Computed values

RPBE//r2SCAN+rVV10 run on single-silanol-terminated (101) surface of α-cristobalite SiO2 with a hydroxyl density of 4.9 nm⁻², etch step (*O)SiF3 + COF2(g) → *OCOF + SiF4(g) (COF2 breaking the last Si-O back bond; once the site has reacted with 2 HF), supercell cross-section 1.63 nm² (remark: not checked against measurements) finished: adsorption energy E_ads before reaction (negative = exothermic) = 0.09 eV, ΔE_rxn with reactants and products at infinite separation = -0.40 eV, energy of the separated products relative to the separated reactants for the best site found = -0.52 eV, reaction energy from separated reactants to adsorbed products = -0.07 eV, energy required to desorb the volatile reaction product = -0.33 eV
ωB97M-V//ωB97X-D3(BJ) run on gaseous Ru(acac)(CO)2⁺, cation of: (acetylacetonato)dicarbonylruthenium finished: multiplicity of the most stable spin state = 1
ωB97M-V//ωB97X-D3(BJ) run on the gas-phase dissociation EtOH⁺ → CH3CHOH⁺ + H, parent molecule: ethanol (remark: not checked against measurements) finished: D(0 K) = 0.42 eV
HSE06 run on t-phase Hf0.5Zr0.5O2 (space group P42/nmc) with 12.5 cation% Sn, zero stress, one Hf14Zr14Sn4O64 special quasirandom structure (SQS) (remark: not checked against measurements; the tetragonal cell is distorted, and is tetragonal only on average) finished: shortest pseudocubic lattice parameter = 5.078 Å, middle pseudocubic lattice parameter = 5.080 Å, longest pseudocubic lattice parameter = 5.258 Å
r2SCAN on r2SCAN+rVV10 geometries run on adsorbate-free Ru (0001) facet, surface Ru atom (bonded to 9 Ru, and to Cl of the adsorbate; level with the adsorbate-free surface's top heavy atom; one of 6 alike) beside intact adsorbed TiCl4, adsorbed at a surface density of 0.99 × 10¹⁴ per cm² finished: ground-state partial charge on Ru from Bader analysis = 0.07 e, Bader charge on Ru in the core-hole state, including the charge of the hole = -0.21 e, full span of initial-state Ru 3d5/2 XPS shifts within the set of like atoms (highest − lowest) = 0.10 eV
r2SCAN-D4//ωB97X-D3(BJ) run on gas-phase DEA channel Ga(SiH3)2 + e⁻ → Ga(SiH3) + SiH3⁻ (remark: not checked against measurements) finished: 0 K thermochemical threshold energy = 0.29 eV
ωB97M-V/SMD//B3LYP-D4 with no outer waters run on the aqueous equilibrium [WO2(OH)2(H2O)2] + C4H6O6 ⇌ [WO(C4H4O6)(OH)2(H2O)] + 2 H2O, ligand, in any protonation state: L-tartrate (remark: not checked against measurements, and ωB97M-V/SMD's mean absolute error on binding constants is 8.1 log units) finished: logarithmic equilibrium constant log K at 25 °C = 4.4, ΔG° of reaction at 25 °C = -25.3 kJ/mol
r2SCAN on r2SCAN+rVV10 geometries run on bare Si(100), with buckled dimers (p(2×2)), Cl atom (bonded to Al, and to Si of the surface; one of 2 alike) of intact adsorbed AlMeCl2, coverage 0.85 per nm² (remark: at best metastable, as a reacted form is lower) finished: ground-state partial charge on Cl from Bader analysis = -0.79 e, Bader charge on Cl in the core-hole state, including the charge of the hole = -0.09 e, increase in the adsorbate's Bader electron population with the core hole (an overestimate of the charge transfer) = 0.28, full span of initial-state Cl 2p3/2 XPS shifts within the set of like atoms (highest − lowest) = 0.09 eV
transition-state theory on rev-vdW-DF2//r2SCAN+rVV10 run on bare (110) face of tungsten, reaction Hf(NMe2)4 → Hf(NMe2)3* + NMe2* (Hf(NMe2)4 = tetrakis(dimethylamido)hafnium) at a full inhibitor layer of ethanol (bound by EtOH → C2H5O* + ½ H2; 6.7 per nm²), lateral cell area 1.48 nm², under 10 Pa of gas (remark: not checked against measurements; a higher saddle may lie on the way; the inhibitors move aside, over an unknown barrier; with estimated vibrations) finished: log10 of the forward rate constant from the adsorbed state (s⁻¹) at 250 °C = -30.4
transition-state theory on ωB97M-V//r2SCAN+rVV10 run on a-Al2O3 slab with 7.2 surface OH per nm², reaction [C5H7O2]* + Hf(NMe2)4 → NMe2* + [C5H7O2]Hf(NMe2)3* (Hf(NMe2)4 = tetrakis(dimethylamido)hafnium) at a full inhibitor layer of acetylacetone (enol) (bound by Hacac + OH* → C5H7O2* + H2O; 3.6 per nm²), less one molecule per cell,, lateral cell area 1.11 nm², under 10 Pa of gas (remark: not checked against measurements; an unconfirmed saddle; one patch of a glass that a learned potential made; the product can fall back, so it assumes a further step that takes 1 s; the slab has a lower form; with estimated vibrations) finished: log10(net TOF / s⁻¹) at 150 °C, without competing reactions = -25.0, log10(net TOF / s⁻¹) at 250 °C, without competing reactions = -24.1, log10(net TOF / s⁻¹) at 350 °C, without competing reactions = -23.5
LAK on r2SCAN geometries run on InGaZnO4 in a low-density amorphous state at 4.75 g/cm³, Zn atom (bonded to 4 O; 2.99 Å from the defect) at an O vacancy (charge 0; the missing O was bonded to 1 In, 1 Ga and 2 Zn; nearest metals Zn at 2.1 Å, Ga at 2.2 Å, In at 2.3 Å, Zn at 2.4 Å and Zn at 3.0 Å) (remark: such values missed their lab check; a learned potential made the glass) finished: C_Q (e²qQ/h) of ⁶⁷Zn = 30.9 MHz
ωB97M-V//ωB97X-D3(BJ) run on formation of the NF2⁺/Cl⁻ ion pair in electron collisions with free NF2Cl molecules (remark: not checked against measurements) finished: 0 K thermochemical threshold energy = 9.44 eV
HSE06 ΔSCF on r2SCAN+rVV10 geometries run on bare β-Si3N4(0001), surface N atom (bonded to 3 Si; 0.4 Å below the adsorbate-free surface's top heavy atom; one of 2 alike) beside reacted WF6 (split into F4W (on N and Si) and 2 × F (on Si)), coverage 0.67 per nm² (remark: its lab check passed, but had no case like this; the surface is metastable, as it has a lower form; other products may be lower) finished: binding energy Eb of the nitrogen 1s level with respect to the vacuum level of the surface without adsorbates (calibrated to one measured line) = 402.53 eV, ΔBE(N 1s) vs. the substrate peak = -0.13 eV
r2SCAN-D4//ωB97X-D3(BJ) run on gas-phase dissociative ionization e⁻ + Ru(C6H6)(cod) → Ru(cod)⁺ + C6H6 + 2 e⁻, cod: 1,5-cyclooctadiene (remark: not checked against measurements) finished: 0 K thermochemical threshold energy = 8.54 eV
HSE06 run on sinoite (disilicon dinitride oxide), silicon vacancy next to antisite oxygen on the nitrogen sublattice, charge-state-specific ground-state geometry (remark: the supercell may bias an open shell's anisotropy; it may have changed its form; not checked against measurements) finished: defect level E(0/-1) − Ev, (001) biaxial strain of +2% = 1.817 eV
r2SCAN+rVV10 run on SO2 adsorbed on hydroxylated anatase TiO2(001), with 4.7 terminal OH per nm², coverage 0.78 per nm², intact (remark: not checked against measurements; the real surface's reconstruction is left out) finished: adsorbate binding energy Eb (more negative = stronger binding) = -0.53 eV
transition-state theory on r2SCAN+rVV10 run on bare (0001) face of cobalt, reaction HfCl4 → HfCl3* + Cl* at a full inhibitor layer of butanethiol (bound by BuSH → C4H9S* + ½ H2; 6.1 per nm²), less one molecule per cell,, lateral cell area 1.47 nm², under 10 Pa of gas (remark: not checked against measurements; from a constrained structure, not a true saddle; the product can fall back, so it assumes a further step that takes 1 s; the top may be a constrained point on the way into the layer; with estimated vibrations) finished: log10(net TOF / s⁻¹) at 150 °C, without competing reactions = -7.3, log10(net TOF / s⁻¹) at 250 °C, without competing reactions = -8.0, log10(net TOF / s⁻¹) at 350 °C, without competing reactions = -8.7
ωB97M-V/C-PCM//B3LYP-D4 with no outer waters run on complexation equilibrium [Ru(H2O)6]²⁺ + C2H2N3⁻ ⇌ [Ru(C2H2N3)(H2O)5]⁺ + H2O in water, ligand, in any protonation state: 1,2,4-triazole (remark: the same calculation in ωB97M-V/SMD missed its lab check) finished: common logarithm of the equilibrium binding constant at 25 °C = 17.9
rev-vdW-DF2 run on Al(CH3)F2 adsorbed on Al-terminated γ-TiAl(110) finished: adsorption zero-point energy difference, adsorbed minus free state = 0 eV, net Bader charge of the adsorbate = -1.01 e, work function change upon adsorption at one adsorbate per 1.37 nm² = 0.24 eV, highest-frequency harmonic mode of the adsorbate = 2998 cm⁻¹
CCSD(T)//PBE0-D3(BJ) run on the gas-phase reaction Al(CH3CH(CH2)CH3)2F → Al(CH3CH(CH2)CH3)(CH3)F + CH3CHCH2 (remark: the same calculation in ωB97M-V missed its lab check on main-group barriers) finished: activation enthalpy ΔH‡ at 298 K, one step = 154.9 kJ/mol
r2SCAN+rVV10 run on wurtzite Al0.67Sc0.33N with Y on 8.33% of the cation sites, stress-free, one quasi-random Al28Sc16Y4N48 cell finished: (Z*11 + Z*22)/2 of Al, mean, with axis 3 along c = 2.67 e, mean Z*zz of Al (z ∥ c) = 2.75 e, (Z*11 + Z*22)/2 of Sc, mean, with axis 3 along c = 3.01 e, mean Z*zz of Sc (z ∥ c) = 3.28 e, (Z*11 + Z*22)/2 of Y, mean, with axis 3 along c = 3.20 e, mean Z*zz of Y (z ∥ c) = 3.37 e
r2SCAN+rVV10 run on a-HfO2 slab with 6.7 surface OH per nm², full inhibitor layer of isopropanol (bound by iPrOH + OH* → C3H7O* + H2O), inhibitor coverage 5.0 nm⁻² (molecules), 1.19 nm² cell (remark: one patch of a glass that a learned potential made; the full layer is unfavourable at 200 °C and 100 Pa) finished: mean interatomic distance of the O-Hf bonds to the surface = 2.15 Å, mean charge of a molecule's largest adsorbed fragment from Bader analysis = -0.70 e, shift in the slab cell's dipole moment on inhibitor coverage, relative to the uninhibited surface (positive end towards vacuum counted as positive) = 0.24 e Å
optB88-vdW//r2SCAN+rVV10 run on bare (111) face of platinum, reaction [C5H14NSi]* + MoO2Cl2 → Cl* + [C5H14NSi]MoO2Cl* at a full inhibitor layer of (dimethylamino)trimethylsilane (bound by SiMe3(NMe2) → SiC5H14N* + ½ H2; 1.8 per nm²), simulation cell cross-section 1.67 nm² (remark: not checked against measurements) finished: ΔEr for forming the adsorbed products from the non-interacting reactants = -0.60 eV
ωB97X-D3(BJ) run on gaseous Ga(OAc), name: (acetato)gallium finished: ZPVE = 1.384 eV, lowest harmonic frequency = 47 cm⁻¹, highest normal-mode frequency (harmonic) = 3194 cm⁻¹